First-principles data

Within transition-state theory on HSE06-D3(BJ)//r²SCAN+rVV10, the reaction Mo(PhEt)2 → Mo(PhEt)* + PhEt (Mo(PhEt)2 = bis(ethylbenzene)molybdenum) on Mo native oxide, modeled as a-MoO3 with 4.1 OH/nm² (1.46 nm² periodic slab, gas held at 10 Pa) (remark: r2SCAN+rVV10 missed its lab check on sticking probabilities; a lower path may exist; an upper limit; from a constrained structure, not a true saddle; one patch of a glass that a learned potential made; the final products' energy is unknown; the product isn't quite the equation's; with estimated vibrations) is found to have a log10 of the net rate per site in s⁻¹, ignoring competing reactions (150 °C) of 1.3, a log10 of the net rate per site in s⁻¹, ignoring competing reactions (250 °C) of 3.4, a log10 of the net rate per site in s⁻¹, ignoring competing reactions (350 °C) of 4.0 and a log10 of the net rate per site in s⁻¹, ignoring competing reactions (450 °C) of 4.0.
The reaction HfCp(NMe2)3 → Hf(NMe2)3* + C5H5* (HfCp(NMe2)3 = (cyclopentadienyl)tris(dimethylamido)hafnium) on clean (100) facet of Cu (1.01 nm² periodic slab, gas held at 10 Pa) was studied in transition-state theory on r²SCAN+rVV10 (remark: this method missed its lab check on sticking probabilities; a higher saddle may lie on the way; crowded by its periodic images; the adsorbed molecule has a nearly broken bond; the product can fall back, so it assumes a further step that takes 1 s; with estimated vibrations), where its log10 of the net rate per site in s⁻¹, ignoring competing reactions (150 °C) equals -0.4, its log10 of the net rate per site in s⁻¹, ignoring competing reactions (250 °C) equals 1.7, its log10 of the net rate per site in s⁻¹, ignoring competing reactions (350 °C) equals 1.6 and its log10 of the net rate per site in s⁻¹, ignoring competing reactions (450 °C) equals -0.7.
The reaction OH* + BuSH → SBu* + H2O (BuSH = butanethiol) on hydroxylated monoclinic HfO2(-111) surface with 2.3 terminal and 2.3 bridging OH groups per nm² (1.31 nm² periodic slab, gas held at 10 Pa) was studied in transition-state theory on optB88-vdW//r²SCAN+rVV10 (remark: r2SCAN+rVV10 missed its lab check on sticking probabilities; a lower path may exist; with estimated vibrations), where its log10 of the net rate per site in s⁻¹, ignoring competing reactions (150 °C) equals 2.2, its log10 of the net rate per site in s⁻¹, ignoring competing reactions (250 °C) equals 2.5, its log10 of the net rate per site in s⁻¹, ignoring competing reactions (350 °C) equals 2.4 and its log10 of the net rate per site in s⁻¹, ignoring competing reactions (450 °C) equals 2.4.
Within transition-state theory on rev-vdW-DF2//r²SCAN+rVV10, the reaction Ru(tmm)(CO)3 → C7H5O3Ru* + H* (by C-H scission; Ru(tmm)(CO)3 = tricarbonyl(trimethylenemethane)ruthenium) at a full inhibitor layer of (tert-butyl)(dimethylamino)dimethylsilane (bound by SiMe2(tBu)(NMe2) → SiC8H20N* + ½ H2; 1.9 per nm²) on clean (0001) facet of Ru (1.57 nm² periodic slab, gas held at 10 Pa) (remark: not checked against measurements; an unconfirmed saddle; assumes that the H is carried off; the inhibitors move aside, over an unknown barrier; with estimated vibrations) is found to have a log10 of the net rate per site in s⁻¹, ignoring competing reactions (150 °C) of -14.0, a log10 of the net rate per site in s⁻¹, ignoring competing reactions (250 °C) of -11.6 and a log10 of the net rate per site in s⁻¹, ignoring competing reactions (350 °C) of -9.9.
Within transition-state theory on ωB97M-V//r²SCAN+rVV10, the reaction O-H* + MoO2Cl2 → O-MoO2Cl* + HCl at a full inhibitor layer of (dimethylamino)dimethyl(octyl)silane (bound by SiMe2(nOct)(NMe2) + H* → SiC10H23* + C2H7N; 2.7 per nm²) on OH-terminated amorphous Al2O3 (7.2 OH nm⁻²) (1.11 nm² periodic slab, gas held at 10 Pa) (remark: not checked against measurements; an unconfirmed saddle; one patch of a glass that a learned potential made; the slab has a lower form; with estimated vibrations) is found to have a log10 of the net rate per site in s⁻¹, ignoring competing reactions (250 °C) of -7.4, a log10 of the net rate per site in s⁻¹, ignoring competing reactions (400 °C) of -6.2 and a log10 of the net rate per site in s⁻¹, ignoring competing reactions (550 °C) of -5.4.
The reaction Ru(cymene)(chd·H)* + H2 → RuH(cymene)(chd·H)* + H* (with that H on an atom that held the fragment) on hydroxylated monoclinic ZrO2(-111), with 4.5 bridging OH per nm², carrying the product of O-H* + Ru(cymene)(chd) → O-Ru(cymene)(chd·H)* (1.33 nm² cell, gas at 10 Pa) was studied in transition-state theory on optB88-vdW//r²SCAN+rVV10 (remark: not checked against measurements; a lower path may exist; the product can fall back, so it assumes a further step that takes 1 s; with estimated vibrations), where its log10 of the net rate per site in s⁻¹, ignoring competing reactions (150 °C) equals -11.4, its log10 of the net rate per site in s⁻¹, ignoring competing reactions (250 °C) equals -11.2, its log10 of the net rate per site in s⁻¹, ignoring competing reactions (350 °C) equals -11.2 and its log10 of the net rate per site in s⁻¹, ignoring competing reactions (450 °C) equals -11.1.
Within transition-state theory on optB88-vdW//r²SCAN+rVV10, the reaction O-H* + LaCp3 → O-La(C5H5)2* + CpH (LaCp3 = tris(cyclopentadienyl)lanthanum) at a full inhibitor layer of (dimethylamino)trimethylsilane (bound by SiMe3(NMe2) + H* → SiC3H9* + C2H7N; 2.8 per nm²) on OH-terminated amorphous SiO2 (4.1 OH nm⁻²) (1.45 nm² periodic slab, gas held at 10 Pa) (remark: not checked against measurements; a spectator ligand has slipped on or left its metal; one patch of a glass that a learned potential made; the slab has a lower form; with estimated vibrations) is found to have a log10 of the net rate per site in s⁻¹, ignoring competing reactions (150 °C) of -22.5, a log10 of the net rate per site in s⁻¹, ignoring competing reactions (250 °C) of -18.5 and a log10 of the net rate per site in s⁻¹, ignoring competing reactions (350 °C) of -15.8.
The reaction [C5H15N2Si]* + Hf(NMe2)4 → NMe2* + [C5H15N2Si]Hf(NMe2)3* (Hf(NMe2)4 = tetrakis(dimethylamido)hafnium) at a full inhibitor layer of tris(dimethylamino)(methyl)silane (bound by SiMe(NMe2)3 → SiC5H15N2* + C2H6N*; 1.3 per nm²) on clean (110) facet of W (1.48 nm² periodic slab, gas held at 10 Pa) was studied in transition-state theory on rev-vdW-DF2//r²SCAN+rVV10 (remark: not checked against measurements; from a constrained structure, not a true saddle; the final products' energy is unknown; with estimated vibrations), where its log10 of the net rate per site in s⁻¹, ignoring competing reactions (150 °C) equals -42.6, its log10 of the net rate per site in s⁻¹, ignoring competing reactions (250 °C) equals -35.8 and its log10 of the net rate per site in s⁻¹, ignoring competing reactions (350 °C) equals -31.1.
The reaction Mo(CO)6 → Mo(CO)5* + CO* at a full inhibitor layer of butylphosphonic acid (bound by BuPO3H2 → PC4H10O3* + ½ H2; 5.6 per nm²) on bare TiN(100) (1.78 nm² cell, gas at 10 Pa) was studied in transition-state theory on r²SCAN+rVV10 (remark: not checked against measurements; a surface atom is drawn up, over an unknown barrier; from a constrained structure, not a true saddle; its electronic state is in doubt; the final products' energy is unknown; with estimated vibrations), where its log10 of the net rate per site in s⁻¹, ignoring competing reactions (150 °C) equals -102.6, its log10 of the net rate per site in s⁻¹, ignoring competing reactions (250 °C) equals -83.3 and its log10 of the net rate per site in s⁻¹, ignoring competing reactions (350 °C) equals -70.2.
The reaction [C4H9S]* + AlCl3 → Cl* + [C4H9S]AlCl2 at a full inhibitor layer of butanethiol (bound by BuSH → C4H9S* + ½ H2; 5.9 per nm²) on clean (110) facet of Mo (1.54 nm² periodic slab, gas held at 10 Pa) was studied in transition-state theory on rev-vdW-DF2//r²SCAN+rVV10 (remark: not checked against measurements; from a constrained structure, not a true saddle; the products lie above the transition state; the top may be a constrained point on the way into the layer; with estimated vibrations), where its log10 of the net rate per site in s⁻¹, ignoring competing reactions (150 °C) equals -23.4, its log10 of the net rate per site in s⁻¹, ignoring competing reactions (250 °C) equals -18.8 and its log10 of the net rate per site in s⁻¹, ignoring competing reactions (350 °C) equals -15.7.
The reaction Ru(dmbd)(CO)3 → RuC9H10O3* (in which the surface's O-H bond parts; Ru(dmbd)(CO)3 = tricarbonyl(2,3-dimethylbutadiene)ruthenium) on hydroxylated wz-ZnO(0001) slab with a bridging OH surface density of 5.6 nm⁻² (1.08 nm² periodic slab, gas held at 10 Pa) was studied in transition-state theory on optB88-vdW//r²SCAN+rVV10 (remark: r2SCAN+rVV10 missed its lab check on sticking probabilities; a lower, reacted state exists; the polar slab has an unscreened field; the product can fall back, so it assumes a further step that takes 1 s), where its log10 of the net rate per site in s⁻¹, ignoring competing reactions (150 °C) equals -4.4, its log10 of the net rate per site in s⁻¹, ignoring competing reactions (250 °C) equals -6.8, its log10 of the net rate per site in s⁻¹, ignoring competing reactions (350 °C) equals -8.4 and its log10 of the net rate per site in s⁻¹, ignoring competing reactions (450 °C) equals -9.6.
The reaction O-H* + Hf(MeCp)2Me(OMe) → O-Hf(MeCp)2(OMe)* + CH4 (Hf(MeCp)2Me(OMe) = methoxo(methyl)bis(methylcyclopentadienyl)hafnium) on Si(100)-(2×1) with one Si–OH and one Si–H per dimer and all Si–OH sites along the same edge of the row (1.18 nm² periodic slab, gas held at 10 Pa) was studied in transition-state theory on HSE06-D3(BJ)//r²SCAN+rVV10 (remark: r2SCAN+rVV10 missed its lab check on sticking probabilities; with estimated vibrations), where its log10 of the net rate per site in s⁻¹, ignoring competing reactions (150 °C) equals -0.2, its log10 of the net rate per site in s⁻¹, ignoring competing reactions (250 °C) equals -1.2, its log10 of the net rate per site in s⁻¹, ignoring competing reactions (350 °C) equals -1.9 and its log10 of the net rate per site in s⁻¹, ignoring competing reactions (450 °C) equals -2.4.
The reaction [C6H5N]H* + Hf(NMe2)4 → [C6H5N]Hf(NMe2)3* + HNMe2 (Hf(NMe2)4 = tetrakis(dimethylamido)hafnium) at a full inhibitor layer of aniline (bound by aniline → C6H6N* + ½ H2; 3.9 per nm²) on bare cubic TaN(100), distorted (1.54 nm² periodic slab, gas held at 10 Pa) was studied in transition-state theory on optB88-vdW//r²SCAN+rVV10 (remark: not checked against measurements; from a constrained structure, not a true saddle; its electronic state is in doubt; the final products' energy is unknown; the ideal slab's distortion is peculiar to this cell; with estimated vibrations), where its log10 of the net rate per site in s⁻¹, ignoring competing reactions (150 °C) equals -51.9, its log10 of the net rate per site in s⁻¹, ignoring competing reactions (250 °C) equals -43.7 and its log10 of the net rate per site in s⁻¹, ignoring competing reactions (350 °C) equals -38.0.
The reaction Mo(CO)6 → Mo(CO)5* + CO at a full inhibitor layer of octylphosphonic acid (bound by OctPO3H2 + NH2* → PC8H18O3* + NH3; 4.3 per nm²), less one molecule per cell, on amorphous Si3N4 with 4.3 NH2 and 4.3 NH per nm² (1.16 nm² cell, gas at 10 Pa) was studied in transition-state theory on r²SCAN+rVV10 (remark: not checked against measurements; a structure isn't fully relaxed; from a constrained structure, not a true saddle; its edge-sharing tetrahedra may be unusually reactive; one patch of a glass that a learned potential made; the final products' energy is unknown; the reference layer relaxed to a lower form; the slab has a lower form; with estimated vibrations), where its log10 of the net rate per site in s⁻¹, ignoring competing reactions (150 °C) equals -63.4, its log10 of the net rate per site in s⁻¹, ignoring competing reactions (250 °C) equals -51.4 and its log10 of the net rate per site in s⁻¹, ignoring competing reactions (350 °C) equals -43.1.